Computed values

Pt3SrSi2 in P6/mmm was studied in PBEsol (remark: doubtful), where its mean density of states in a window of roughly ±0.2 eV centred on E_F equals 0.489 states/eV per atom. Ni2CuMo in I4/mmm was studied in HSE06, where its mean density of states in a window of roughly ±0.2 eV centred on E_F equals 0.675 states/eV per atom and its average electron speed at the Fermi level equals 3.002 10⁵ m/s. Within BEEF-vdW, WVS2Te2 in P3m1 (keeping the NbWS2Te2 lattice) is found to have a mean density of states in a window of roughly ±0.2 eV centred on E_F of 0.381 states/eV per atom, a degree of spin polarisation around E_F of -51.48 % and a maximum local spin moment of 0.857 μ_B. Sr2Ni2Ru2Si3Ge in C2 (-0.75% biaxial strain in the (001) plane) was studied in HSE06, where its mean density of states in a window of roughly ±0.2 eV centred on E_F equals 0.241 states/eV per atom, its strain energy equals 1.190 meV per atom and its ⟨σ_∥⟩ (tension positive) equals -1.518 GPa. Within r2SCAN+SOC, Ga2LaSb in P4/mmm is found to have a mean density of states in a window of roughly ±0.2 eV centred on E_F of 0.395 states/eV per atom. Ga2La3 in I4/mmm ((001) in-plane biaxial strain of -1.5%) was studied in HSEsol (remark: doubtful: it relaxed to a cell whose proportions differ from the given one's by over 8%), where its mean density of states in a window of roughly ±0.2 eV centred on E_F equals 0.813 states/eV per atom, its strain energy equals -4.782 meV per atom and its ⟨σ_∥⟩ (tension positive) equals 0.374 GPa. Within PBEsol+D3(BJ), Sn5Ge4Si in R3m is found to have a mean density of states in a window of roughly ±0.2 eV centred on E_F of 0.150 states/eV per atom. IrMnTiHf in P4mm was studied in r2SCAN, where its mean density of states in a window of roughly ±0.2 eV centred on E_F equals 0.183 states/eV per atom and its average electron speed at the Fermi level equals 4.087 10⁵ m/s. Within PBEsol, CoIrZrMg in F-43m ((110) in-plane biaxial strain of +1.5%) is found to have a mean density of states in a window of roughly ±0.2 eV centred on E_F of 0.356 states/eV per atom, an average electron speed at the Fermi level of 3.296 10⁵ m/s, a strain energy of 6.067 meV per atom and a ⟨σ_∥⟩ (tension positive) of 4.080 GPa. La3C2 in P-3m1 was studied in rev-vdW-DF2, where its mean density of states in a window of roughly ±0.2 eV centred on E_F equals 0.458 states/eV per atom. Within TPSS, GeSn9 in R3m is found to have a mean density of states in a window of roughly ±0.2 eV centred on E_F of 0.071 states/eV per atom. Within vdW-DF-cx+U, LaPd2Pt2Ag in Imm2 (on the lattice of SrPd2Pt2Ag) is found to have a mean density of states in a window of roughly ±0.2 eV centred on E_F of 0.752 states/eV per atom. Within AM05, MoCr3Nb2 in R-3m (biaxially strained by +1% in the (0001) plane, cell otherwise fixed) is found to have a mean density of states in a window of roughly ±0.2 eV centred on E_F of 1.237 states/eV per atom. Cu3Sc2Mg2 in R-3m was studied in r2SCAN, where its mean density of states in a window of roughly ±0.2 eV centred on E_F equals 0.498 states/eV per atom. Within r2SCAN, Y2Ni2Ga in Immm (+1.5% biaxial strain in the (001) plane, other dimensions held) is found to have a mean density of states in a window of roughly ±0.2 eV centred on E_F of 0.634 states/eV per atom, a strain energy of 5.734 meV per atom and a ⟨σ_∥⟩ (tension positive) of 3.203 GPa. CsCdBi in P4/nmm was studied in PBEsol, where its mean density of states in a window of roughly ±0.2 eV centred on E_F equals 0.124 states/eV per atom, its polycrystalline shear modulus in the Voigt-Reuss-Hill approximation equals 8.80 GPa, its E_VRH equals 22.39 GPa, its single-crystal elastic constant C11 equals 35.99 GPa, its single-crystal elastic constant C12 equals 7.26 GPa and its single-crystal elastic constant C13 equals 10.43 GPa. Within SG4, ZnGaHf in Imma (keeping the HfGaAl lattice) is found to have a mean density of states in a window of roughly ±0.2 eV centred on E_F of 0.564 states/eV per atom. Zr2Si (dizirconium silicide) in I4/mcm ((001) in-plane biaxial strain of +1.6%) was studied in AM05, where its mean density of states in a window of roughly ±0.2 eV centred on E_F equals 0.481 states/eV per atom, its strain energy equals 7.803 meV per atom and its ⟨σ_∥⟩ (tension positive) equals 4.148 GPa. Zr3Te in Pm-3n was studied in HSE06, where its mean density of states in a window of roughly ±0.2 eV centred on E_F equals 0.895 states/eV per atom. ScAgGa in P-6m2 was studied in AM05, where its mean density of states in a window of roughly ±0.2 eV centred on E_F equals 0.717 states/eV per atom and its average electron speed at the Fermi level equals 4.297 10⁵ m/s. Within LDA, hexagonal Sb2Te is found to have a mean density of states in a window of roughly ±0.2 eV centred on E_F of 0.065 states/eV per atom. Within LAK, WNb in Cmmm (at p = 10 GPa) is found to have a mean density of states in a window of roughly ±0.2 eV centred on E_F of 0.698 states/eV per atom, an average electron speed at the Fermi level of 6.804 10⁵ m/s, an intraband plasma frequency ω_p (isotropic average) of 7.949 eV and an orientationally averaged ρλ figure of merit of 6.698 10⁻¹⁶ Ω m². Within r2SCAN+D3(BJ)-ATM, Cu3Rh2 in I4/mmm (at p = 8 GPa) is found to have a mean density of states in a window of roughly ±0.2 eV centred on E_F of 0.849 states/eV per atom, a degree of spin polarisation around E_F of -42.07 % and a maximum local spin moment of 0.711 μ_B. Ru2NbTi in P4/mmm (+2.4% [100]/[001] shear strain) was studied in HSE12, where its mean density of states in a window of roughly ±0.2 eV centred on E_F equals 0.390 states/eV per atom, its average electron speed at the Fermi level equals 6.055 10⁵ m/s, its strain energy equals 2.910 meV per atom and its shear stress equals 2.623 GPa.